Relaxed structures from a DFT study of (CH3)3CNH2 adsorbed on Ru(0001) precovered with 1.9 (MeCp) per nm²

They can include metastable forms and reference structures, such as a clean host or a free molecule. Learned potentials proposed many of the starting structures, and made any amorphous part.

A slab (C22H32NRu100), relaxed in rev-vdW-DF2 with the first 50 atoms held:
155
Lattice="13.5531 0 0 -6.7765 11.7373 0 0 0 25" pbc="T T F"
Ru 0 1.565 6
Ru 2.711 1.565 6
Ru 5.421 1.565 6
Ru 8.132 1.565 6
Ru 10.842 1.565 6
Ru -1.355 3.912 6
Ru 1.355 3.912 6
Ru 4.066 3.912 6
Ru 6.777 3.912 6
Ru 9.487 3.912 6
Ru -2.711 6.26 6
Ru 0 6.26 6
Ru 2.711 6.26 6
Ru 5.421 6.26 6
Ru 8.132 6.26 6
Ru -4.066 8.607 6
Ru -1.355 8.607 6
Ru 1.355 8.607 6
Ru 4.066 8.607 6
Ru 6.776 8.607 6
Ru -5.421 10.955 6
Ru -2.711 10.955 6
Ru 0 10.955 6
Ru 2.711 10.955 6
Ru 5.421 10.955 6
Ru 1.355 0.782 8.138
Ru 4.066 0.782 8.138
Ru 6.777 0.782 8.138
Ru 9.487 0.782 8.138
Ru 12.198 0.782 8.138
Ru 0 3.13 8.138
Ru 2.711 3.13 8.138
Ru 5.421 3.13 8.138
Ru 8.132 3.13 8.138
Ru 10.843 3.13 8.138
Ru -1.355 5.477 8.138
Ru 1.355 5.477 8.138
Ru 4.066 5.477 8.138
Ru 6.777 5.477 8.138
Ru 9.487 5.477 8.138
Ru -2.711 7.825 8.138
Ru 0 7.825 8.138
Ru 2.711 7.825 8.138
Ru 5.421 7.825 8.138
Ru 8.132 7.825 8.138
Ru -4.066 10.172 8.138
Ru -1.355 10.172 8.138
Ru 1.355 10.172 8.138
Ru 4.066 10.172 8.138
Ru 6.777 10.172 8.138
Ru 10.848 1.562 10.248
Ru 2.71 6.262 10.25
Ru 0.005 1.568 10.273
Ru 2.711 1.571 10.262
Ru 5.415 1.565 10.275
Ru 8.136 1.57 10.274
Ru -1.357 3.917 10.297
Ru 1.356 3.914 10.271
Ru 4.058 3.915 10.271
Ru 6.776 3.913 10.285
Ru 9.48 3.907 10.273
Ru -2.713 6.259 10.262
Ru -0.005 6.272 10.278
Ru 5.417 6.267 10.284
Ru 8.127 6.266 10.259
Ru -4.064 8.605 10.279
Ru -1.358 8.606 10.263
Ru 1.358 8.61 10.271
Ru 4.072 8.605 10.281
Ru 6.773 8.606 10.282
Ru -5.421 10.947 10.278
Ru -2.709 10.945 10.267
Ru 0.001 10.959 10.265
Ru 2.711 10.952 10.287
Ru 5.42 10.95 10.258
Ru 6.771 0.794 12.324
Ru 12.203 0.758 12.321
Ru -0.009 3.167 12.325
Ru 5.424 3.162 12.309
Ru -1.355 5.468 12.321
Ru 1.372 5.488 12.322
Ru 4.043 5.483 12.321
Ru 6.769 5.478 12.318
Ru 9.456 5.508 12.314
Ru 2.722 7.801 12.321
Ru 8.142 7.814 12.326
Ru -4.106 10.141 12.317
Ru 1.384 10.157 12.327
Ru 4.058 10.16 12.327
Ru 6.757 10.177 12.326
Ru 1.331 0.783 12.357
Ru 4.075 0.811 12.371
Ru 9.486 0.762 12.375
Ru 10.836 3.129 12.373
Ru 0.031 7.811 12.394
Ru 5.427 7.838 12.421
Ru -1.365 10.178 12.359
Ru 2.712 3.148 12.461
Ru 8.103 3.155 12.471
Ru -2.717 7.819 12.452
C 2.679 0.366 14.425
C 10.402 1.638 14.424
C -0.186 9.077 14.436
C 1.451 1.14 14.481
C 9.067 1.065 14.473
C 3.821 1.268 14.486
C 8.122 2.203 14.529
C 1.85 2.555 14.54
C 10.31 3.094 14.486
C -1.786 7.373 14.53
C -0.327 7.636 14.531
C -2.49 8.628 14.531
C -1.496 9.725 14.465
C 3.283 2.65 14.59
C 8.87 3.435 14.581
H 11.295 1.091 14.746
H 6.264 6.963 14.747
N 5.451 7.589 14.66
H -4.05 11.053 14.727
H 4.622 6.986 14.764
H 0.73 9.59 14.755
H 4.229 10.041 14.792
H 6.744 10.011 14.762
H 1.191 3.33 14.94
H 8.862 0.117 14.976
H 0.547 0.77 14.968
H 4.737 0.997 15.019
H 7.128 2.109 14.974
H 11.056 3.676 15.036
H 8.916 5.565 15.026
H -2.196 6.456 14.96
H -3.476 8.753 14.981
H -1.639 10.651 15.027
H 5.057 3.812 15.062
H 0.524 5.723 15.083
H 1.654 7.087 15.196
H 3.523 4.677 15.3
H 7.337 4.79 15.279
C 4.011 3.695 15.395
C 8.424 4.638 15.37
C 0.606 6.789 15.357
H 7.651 8.779 15.681
C 6.749 9.413 15.696
C 4.239 9.455 15.732
C 5.481 8.571 15.798
H 3.315 8.855 15.762
H 8.671 4.495 16.441
H 0.371 6.889 16.435
H 4.021 3.407 16.465
H 6.817 10.105 16.549
H 4.228 10.158 16.58
C 5.489 7.765 17.107
H 4.589 7.134 17.184
H 6.375 7.111 17.158
H 5.511 8.437 17.977

A slab (C22H32NRu100), relaxed in rev-vdW-DF2 with the first 50 atoms held:
155
Lattice="13.5531 0 0 -6.7765 11.7373 0 0 0 25" pbc="T T F"
Ru 0 1.565 6
Ru 2.711 1.565 6
Ru 5.421 1.565 6
Ru 8.132 1.565 6
Ru 10.842 1.565 6
Ru -1.355 3.912 6
Ru 1.355 3.912 6
Ru 4.066 3.912 6
Ru 6.777 3.912 6
Ru 9.487 3.912 6
Ru -2.711 6.26 6
Ru 0 6.26 6
Ru 2.711 6.26 6
Ru 5.421 6.26 6
Ru 8.132 6.26 6
Ru -4.066 8.607 6
Ru -1.355 8.607 6
Ru 1.355 8.607 6
Ru 4.066 8.607 6
Ru 6.776 8.607 6
Ru -5.421 10.955 6
Ru -2.711 10.955 6
Ru 0 10.955 6
Ru 2.711 10.955 6
Ru 5.421 10.955 6
Ru 1.355 0.782 8.138
Ru 4.066 0.782 8.138
Ru 6.777 0.782 8.138
Ru 9.487 0.782 8.138
Ru 12.198 0.782 8.138
Ru 0 3.13 8.138
Ru 2.711 3.13 8.138
Ru 5.421 3.13 8.138
Ru 8.132 3.13 8.138
Ru 10.843 3.13 8.138
Ru -1.355 5.477 8.138
Ru 1.355 5.477 8.138
Ru 4.066 5.477 8.138
Ru 6.777 5.477 8.138
Ru 9.487 5.477 8.138
Ru -2.711 7.825 8.138
Ru 0 7.825 8.138
Ru 2.711 7.825 8.138
Ru 5.421 7.825 8.138
Ru 8.132 7.825 8.138
Ru -4.066 10.172 8.138
Ru -1.355 10.172 8.138
Ru 1.355 10.172 8.138
Ru 4.066 10.172 8.138
Ru 6.777 10.172 8.138
Ru 10.845 1.563 10.238
Ru 0.006 1.566 10.274
Ru 2.714 1.564 10.266
Ru 5.419 1.569 10.259
Ru 8.134 1.57 10.267
Ru -1.362 3.918 10.284
Ru 1.366 3.913 10.261
Ru 4.06 3.907 10.271
Ru 6.775 3.913 10.279
Ru 9.476 3.909 10.274
Ru -2.717 6.267 10.286
Ru -0.007 6.271 10.276
Ru 2.705 6.258 10.263
Ru 5.417 6.268 10.29
Ru 8.126 6.267 10.259
Ru -4.069 8.612 10.26
Ru -1.36 8.611 10.261
Ru 1.357 8.609 10.26
Ru 4.073 8.605 10.287
Ru 6.774 8.606 10.278
Ru -2.708 10.945 10.275
Ru 5.419 10.949 10.269
Ru -5.42 10.954 10.293
Ru 0.004 10.96 10.271
Ru 2.711 10.954 10.289
Ru 1.371 0.746 12.328
Ru 12.217 0.744 12.321
Ru 4.084 0.79 12.322
Ru 6.748 0.818 12.319
Ru -0.003 3.111 12.334
Ru 5.41 3.126 12.322
Ru -1.389 5.484 12.315
Ru 4.085 5.475 12.309
Ru 6.766 5.472 12.32
Ru 9.462 5.509 12.321
Ru 2.706 7.824 12.318
Ru 8.14 7.806 12.323
Ru -4.104 10.176 12.327
Ru 1.384 10.159 12.329
Ru 4.056 10.157 12.331
Ru 6.78 10.194 12.331
Ru 9.487 0.767 12.371
Ru 10.819 3.133 12.363
Ru 1.389 5.471 12.39
Ru -2.723 7.827 12.446
Ru 0.004 7.819 12.373
Ru 5.427 7.844 12.418
Ru -1.356 10.207 12.373
Ru 2.727 3.118 12.458
Ru 8.103 3.157 12.47
C 10.425 1.66 14.414
C 0.336 4.53 14.422
C -0.304 9.317 14.425
C 9.094 1.08 14.475
C 8.146 2.213 14.537
C 1.723 2.645 14.513
C 0.318 3.075 14.452
C 10.327 3.116 14.474
C 1.707 4.997 14.509
C -1.943 7.636 14.539
C -0.481 7.873 14.479
C -2.603 8.915 14.515
C -1.59 9.992 14.509
C 8.884 3.448 14.579
C 2.583 3.797 14.594
H 11.319 1.109 14.726
H -0.524 5.134 14.726
H 4.545 7.016 14.734
N 5.398 7.588 14.656
H 0.628 9.806 14.736
H 6.184 6.929 14.759
H 4.341 10.125 14.767
H 2.013 1.662 14.895
H -3.607 9.084 14.912
H 6.851 9.914 14.859
H 8.899 0.131 14.98
H 7.15 2.119 14.975
H -0.47 2.513 14.956
H 11.064 3.705 15.03
H 8.896 5.582 15.014
H 1.975 5.918 15.035
H -2.377 6.754 15.014
H 0.226 7.247 15.028
H 4.064 0.026 15.05
H 4.529 4.62 15.097
H 5.827 0.201 15.196
H 4.397 2.866 15.314
H 7.337 4.774 15.295
C -1.786 11.236 15.337
C 3.846 3.814 15.415
C 8.429 4.647 15.37
H 3.292 8.974 15.639
C 4.251 9.515 15.688
C 5.431 8.554 15.807
H 7.61 8.615 15.816
C 6.755 9.311 15.781
H 8.696 4.514 16.436
H -1.851 10.982 16.413
H 3.601 3.966 16.484
H 6.822 9.99 16.645
H 4.228 10.199 16.551
H 4.37 7.167 17.125
C 5.314 7.735 17.102
H 6.149 7.021 17.19
H 5.336 8.395 17.982

A slab (C22H32NRu100), relaxed in rev-vdW-DF2 with the first 50 atoms held:
155
Lattice="13.5531 0 0 -6.7765 11.7373 0 0 0 25" pbc="T T F"
Ru 0 1.565 6
Ru 2.711 1.565 6
Ru 5.421 1.565 6
Ru 8.132 1.565 6
Ru 10.842 1.565 6
Ru -1.355 3.912 6
Ru 1.355 3.912 6
Ru 4.066 3.912 6
Ru 6.777 3.912 6
Ru 9.487 3.912 6
Ru -2.711 6.26 6
Ru 0 6.26 6
Ru 2.711 6.26 6
Ru 5.421 6.26 6
Ru 8.132 6.26 6
Ru -4.066 8.607 6
Ru -1.355 8.607 6
Ru 1.355 8.607 6
Ru 4.066 8.607 6
Ru 6.776 8.607 6
Ru -5.421 10.955 6
Ru -2.711 10.955 6
Ru 0 10.955 6
Ru 2.711 10.955 6
Ru 5.421 10.955 6
Ru 1.355 0.782 8.138
Ru 4.066 0.782 8.138
Ru 6.777 0.782 8.138
Ru 9.487 0.782 8.138
Ru 12.198 0.782 8.138
Ru 0 3.13 8.138
Ru 2.711 3.13 8.138
Ru 5.421 3.13 8.138
Ru 8.132 3.13 8.138
Ru 10.843 3.13 8.138
Ru -1.355 5.477 8.138
Ru 1.355 5.477 8.138
Ru 4.066 5.477 8.138
Ru 6.777 5.477 8.138
Ru 9.487 5.477 8.138
Ru -2.711 7.825 8.138
Ru 0 7.825 8.138
Ru 2.711 7.825 8.138
Ru 5.421 7.825 8.138
Ru 8.132 7.825 8.138
Ru -4.066 10.172 8.138
Ru -1.355 10.172 8.138
Ru 1.355 10.172 8.138
Ru 4.066 10.172 8.138
Ru 6.777 10.172 8.138
Ru 9.491 3.914 10.248
Ru 0.006 1.565 10.285
Ru 2.717 1.554 10.285
Ru 5.416 1.565 10.289
Ru 8.129 1.567 10.281
Ru 10.837 1.555 10.26
Ru -1.349 3.917 10.265
Ru 1.36 3.92 10.267
Ru 4.067 3.912 10.258
Ru 6.774 3.917 10.266
Ru -2.716 6.271 10.264
Ru 0.004 6.259 10.258
Ru 2.705 6.252 10.278
Ru 5.425 6.262 10.286
Ru 8.125 6.255 10.264
Ru -4.069 8.608 10.288
Ru -1.362 8.609 10.271
Ru 1.352 8.596 10.265
Ru 4.064 8.61 10.296
Ru 6.77 8.609 10.274
Ru -5.421 10.96 10.266
Ru -2.71 10.957 10.28
Ru -0.008 10.96 10.268
Ru 2.718 10.955 10.265
Ru 5.419 10.952 10.262
Ru 1.367 0.798 12.321
Ru 6.785 0.753 12.319
Ru 0.027 3.116 12.304
Ru 2.718 3.142 12.319
Ru 10.854 3.128 12.303
Ru 5.396 3.154 12.318
Ru 4.053 5.471 12.332
Ru 2.742 7.804 12.319
Ru 5.403 7.809 12.328
Ru -2.745 7.858 12.333
Ru 8.137 7.855 12.323
Ru -4.071 10.155 12.331
Ru -1.348 10.178 12.328
Ru 1.323 10.181 12.315
Ru 6.802 10.163 12.324
Ru 4.073 0.767 12.428
Ru 9.493 0.756 12.365
Ru 12.237 0.796 12.416
Ru 8.125 3.112 12.385
Ru -1.357 5.457 12.36
Ru 9.464 5.485 12.353
Ru 0.012 7.843 12.352
Ru 4.081 10.145 12.438
Ru 1.354 5.466 12.476
Ru 6.743 5.489 12.459
C 8.946 3.853 14.427
C -1.166 6.792 14.397
C 12.377 0.011 14.501
C 10.065 0.56 14.461
C 11.441 1.104 14.481
C 7.58 3.384 14.485
C 6.716 4.585 14.536
C 8.963 5.321 14.456
C -0.959 5.359 14.487
C 0.121 7.473 14.465
C 4.824 10.491 14.529
C 3.428 10.828 14.542
C 0.504 5.13 14.602
C 7.549 5.758 14.56
C 1.144 6.413 14.56
N 3.986 1.03 14.67
H 3.085 1.526 14.732
H -2.104 7.287 14.681
H 1.374 10.159 14.734
H 4.703 1.76 14.781
H 9.793 3.259 14.775
H -3.804 10.226 14.836
H -1.296 10.47 14.831
H 13.383 0.084 14.914
H 11.684 2.092 14.88
H 7.738 7.898 14.922
H 7.298 2.437 14.951
H 0.62 3.002 15.05
H 5.715 4.57 14.972
H -1.671 4.699 14.99
H 9.727 5.847 15.04
H 2.135 6.587 14.986
H 0.222 8.415 15.005
H 5.213 9.573 14.974
H 9.28 1.04 15.059
H 6.111 7.235 15.221
H 2.604 8.928 15.164
C 2.368 10.001 15.206
H 2.131 3.902 15.318
C 7.187 7.017 15.303
C 1.035 3.965 15.397
H 6.274 0.049 15.729
C 4.091 0.076 15.828
C -3.846 10.825 15.766
C -1.351 11.081 15.752
H -4.817 11.344 15.794
H 2.263 10.302 16.267
H 7.444 6.903 16.374
H 0.764 4.09 16.464
H -3.799 10.131 16.62
H -1.23 10.417 16.622
C 4.011 0.904 17.12
H 3.06 1.458 17.172
H 4.838 1.63 17.173
H 4.075 0.252 18.004

A slab (C22H32NRu100), relaxed in rev-vdW-DF2 with the first 50 atoms held:
155
Lattice="13.5531 0 0 -6.7765 11.7373 0 0 0 25" pbc="T T F"
Ru 0 1.565 6
Ru 2.711 1.565 6
Ru 5.421 1.565 6
Ru 8.132 1.565 6
Ru 10.842 1.565 6
Ru -1.355 3.912 6
Ru 1.355 3.912 6
Ru 4.066 3.912 6
Ru 6.777 3.912 6
Ru 9.487 3.912 6
Ru -2.711 6.26 6
Ru 0 6.26 6
Ru 2.711 6.26 6
Ru 5.421 6.26 6
Ru 8.132 6.26 6
Ru -4.066 8.607 6
Ru -1.355 8.607 6
Ru 1.355 8.607 6
Ru 4.066 8.607 6
Ru 6.776 8.607 6
Ru -5.421 10.955 6
Ru -2.711 10.955 6
Ru 0 10.955 6
Ru 2.711 10.955 6
Ru 5.421 10.955 6
Ru 1.355 0.782 8.138
Ru 4.066 0.782 8.138
Ru 6.777 0.782 8.138
Ru 9.487 0.782 8.138
Ru 12.198 0.782 8.138
Ru 0 3.13 8.138
Ru 2.711 3.13 8.138
Ru 5.421 3.13 8.138
Ru 8.132 3.13 8.138
Ru 10.843 3.13 8.138
Ru -1.355 5.477 8.138
Ru 1.355 5.477 8.138
Ru 4.066 5.477 8.138
Ru 6.777 5.477 8.138
Ru 9.487 5.477 8.138
Ru -2.711 7.825 8.138
Ru 0 7.825 8.138
Ru 2.711 7.825 8.138
Ru 5.421 7.825 8.138
Ru 8.132 7.825 8.138
Ru -4.066 10.172 8.138
Ru -1.355 10.172 8.138
Ru 1.355 10.172 8.138
Ru 4.066 10.172 8.138
Ru 6.777 10.172 8.138
Ru 10.845 1.566 10.239
Ru -4.075 8.61 10.243
Ru 0.005 1.573 10.28
Ru 2.717 1.566 10.264
Ru 5.42 1.567 10.268
Ru 8.136 1.569 10.27
Ru -1.357 3.92 10.273
Ru 1.367 3.917 10.259
Ru 4.06 3.911 10.274
Ru 6.778 3.916 10.279
Ru 9.476 3.908 10.265
Ru -2.712 6.259 10.285
Ru -0.004 6.266 10.271
Ru 2.71 6.256 10.267
Ru 5.42 6.268 10.291
Ru 8.121 6.264 10.263
Ru -1.357 8.615 10.267
Ru 1.348 8.609 10.273
Ru 4.073 8.605 10.282
Ru 6.775 8.609 10.278
Ru -2.708 10.948 10.274
Ru -5.419 10.957 10.29
Ru -0.001 10.958 10.279
Ru 2.711 10.957 10.281
Ru 5.42 10.951 10.272
Ru 1.356 0.77 12.321
Ru 4.091 0.805 12.317
Ru 6.764 0.802 12.314
Ru 12.22 0.751 12.319
Ru -0.003 3.12 12.344
Ru 5.412 3.128 12.322
Ru 10.821 3.136 12.348
Ru -1.372 5.488 12.32
Ru 4.092 5.473 12.314
Ru 6.77 5.48 12.324
Ru 9.477 5.489 12.314
Ru 0.032 7.84 12.329
Ru 2.685 7.84 12.316
Ru 8.128 7.797 12.325
Ru 1.375 10.147 12.317
Ru 4.062 10.159 12.328
Ru 6.763 10.203 12.326
Ru 9.491 0.763 12.389
Ru 1.388 5.489 12.387
Ru -2.708 7.81 12.369
Ru 5.427 7.848 12.421
Ru -4.059 10.175 12.377
Ru 2.725 3.126 12.473
Ru 8.101 3.149 12.466
Ru -1.323 10.19 12.469
C 10.356 1.53 14.433
C 0.254 4.46 14.418
C -3.642 8.7 14.412
C 8.993 1.052 14.493
C 8.121 2.248 14.542
C 1.755 2.662 14.532
C 0.325 3.009 14.463
C 10.361 2.998 14.458
C 1.597 5.014 14.5
C -2.316 8.107 14.47
C -1.36 9.231 14.537
C -3.532 10.154 14.482
C 8.946 3.425 14.565
C 2.54 3.868 14.598
C -2.086 10.471 14.585
H -0.638 5.025 14.713
H 4.525 7.028 14.722
N 5.348 7.645 14.667
H -4.541 8.159 14.72
H 4.198 10.165 14.691
H 11.212 0.932 14.761
H 6.162 7.031 14.814
H 2.101 1.712 14.948
H -0.436 2.394 14.947
H 9.127 5.56 14.943
H 6.724 9.963 14.879
H 8.716 0.104 14.958
H 4.702 0.867 14.991
H 7.124 2.228 14.988
H 11.126 3.535 15.03
H 1.79 5.946 15.04
H -2.128 7.157 14.975
H -0.36 9.12 14.963
H -4.27 10.746 15.034
H 4.433 4.821 15.072
H 6.246 0.044 15.314
H 4.415 3.074 15.337
C 8.586 4.674 15.325
H 7.508 4.886 15.255
C 3.801 3.983 15.413
C -1.623 11.669 15.367
H 3.133 8.963 15.466
C 4.063 9.539 15.598
C 5.27 8.63 15.802
C 6.557 9.446 15.844
H 7.429 8.806 16.053
H 8.858 4.55 16.392
H -1.912 11.556 16.431
H 3.549 4.151 16.479
H 3.945 10.214 16.46
H 6.496 10.208 16.636
H 4.178 7.236 17.086
C 5.107 7.829 17.103
H 5.954 7.138 17.247
H 5.065 8.502 17.972
